First-principles data

reaction Al(iPr-amd)(C2H5)* → Al(C2H5)* + iPr-amd* on Al-terminated θ-CuAl2(001), iPr-amd: N,N'-diisopropylacetamidinate by RPBE//rev-vdW-DF2 (remark: this method puts whole depositions too far uphill) -> ΔE_rxn (species adsorbed separately) -0.44 eV
amorphous TiO2 with 4.1 OH/nm², reaction Hf(NO3)4 → Hf(NO3)3* + NO3*, 1.46 nm² cell by ωB97M-V//r2SCAN+rVV10 (remark: r2SCAN+rVV10 missed its lab check on barriers; a lower path may exist; one patch of a glass that a learned potential made) -> ΔE‡ (from the adsorbed state) 0.82 eV, ΔE_TS (vs. separated reactants) -1.03 eV
NBN/Ir(211) by rev-vdW-DF2 -> net atoms-in-molecules (AIM) charge of the adsorbate -0.96 e, ΔΦ upon adsorption (1 adsorbate per 1.09 nm²) 0.04 eV, highest harmonic vibrational frequency of the adsorbate 1148 1/cm
amorphous HfO2 with 6.7 OH/nm², reaction O-H* + Hf(MeCp)2Me2 → O-Hf(MeCp)Me2* + MeCpH (Hf(MeCp)2Me2 = dimethylbis(methylcyclopentadienyl)hafnium) at a full inhibitor layer of acetic acid (bound by AcOH + OH* → C2H3O2* + H2O; 6.7 per nm²), less one molecule per cell,, 1.19 nm² cell by ωB97M-V//r2SCAN+rVV10 (remark: not checked against measurements; a higher saddle may lie on the way; a surface atom is drawn up, over an unknown barrier; from a constrained structure, not a true saddle; one patch of a glass that a learned potential made; the true top may be higher) -> ΔE_TS (vs. separated reactants) 1.53 eV, ΔE‡ (from the adsorbed state) 2.47 eV, shift of the transition-state energy by the inhibitor, inhibited less uninhibited surface, each at its best site 1.43 eV
the second intermediate in the aqueous cleavage of the Zn-O bond of Zn(OH)(H2O)2-OSn(OH)3 (a cluster model of an oxide of In, Ga, Zn or Sn, such as IGZO or ITO) by HF2⁻, 3 further explicit waters, etchant at 1 mol/L, a path on which the metal first binds the new group; at this point: with the bond whole and a new group other than water on the metal by B3LYP-D4/C-PCM -> internuclear distance of the scissile Zn–O bond to the leaving group 1.983 Å
amorphous indium gallium oxide with an atomic In:Ga ratio of 1:2, O atom (bonded to 1 In and 2 Ga; 3.44 Å from the defect) at interstitial H (charge -1; as a hydroxyl; nearest metals Ga at 2.4 Å, In at 2.5 Å, In at 2.8 Å, Ga at 2.9 Å and Ga at 3.0 Å) by LAK on r2SCAN geometries (remark: such values missed their lab check; a learned potential made the glass; it may ionize in a larger cell; metals trap two of the electrons, and in HSE06 such forms are almost never as stable as charge +1) -> nuclear quadrupole coupling constant C_Q of ¹⁷O 4.67 MHz
F–Sc pair (neutral atoms, isolated), lowest electronic state found, classical scattering by the repulsive part of the potential, F striking Sc at rest, by laboratory energy by scalar-relativistic r2SCAN (remark: not checked against measurements) -> nuclear stopping power per unit atomic number density at 142 eV 130 eV Å², nuclear stopping power per unit atomic number density at 427 eV 226 eV Å², nuclear stopping power per unit atomic number density at 1423 eV 363 eV Å², nuclear stopping power per unit atomic number density at 4268 eV 444 eV Å²
zinc blende AlN with Sc on 50% of the cation sites, stress-free, one quasi-random Al24Sc24N48 cell by HSE06 on r2SCAN+rVV10 geometries (remark: not checked against measurements) -> valence band offset relative to the wurtzite phase (anion-aligned) -0.19 eV, CBM offset from the wurtzite phase with alignment at the anions -0.80 eV